First-principles data

- VCoSi in Pnma, (001) surface, 13.5 Å film: r²SCAN surface energy 3.25 J/m2
- Pd₂SnP in Pnma, #62, (100)-oriented surface, 13.8 Å film: r²SCAN density of states within about 0.2 eV of the Fermi level 0.389 states/eV per atom
- SiGe in Cm, #8, (010)-oriented surface, 3.9 Å film, hydrogen-capped: HSE06@PBE calculated band gap 2.80 eV [measured: Si0.5Ge0.5 (alloy, amorphous): optical gap = 1.43 eV (film, hydrogenated a-Si,Ge:H, about 50 at.% Ge, magnetron sputtered, Tauc plot)]
- SrRuSi₃ in I4mm, #107, neutral Si_Ru, 25-atom cell, from the pure elements: PET-OMat-S (machine-learned potential) formation energy 1.24 eV
- BaZn3Ga in I4mm, neutral Ba vacancy, 25-atom cell: r²SCAN mean outward shift of the defect site's first shell of neighbours -0.075 Å, largest shift of a host atom 0.267 Å
- AgInTiS₃, (010) surface slab, about 8 Å thick (on the ordered crystal's own axes), with Li for the outermost In: HSE06 (remark: doubtful: this k-mesh is coarse for a metal) electron affinity 4.02 eV
- HfNbWC3 in P3m1, (11-20) surface, 7.9 Å film: vdW-DF2 density of states within about 0.2 eV of the Fermi level 0.400 states/eV per atom
- Ti2VSi3 in Amm2, (010) surface, 3.7 Å film: r²SCAN work function 4.66 eV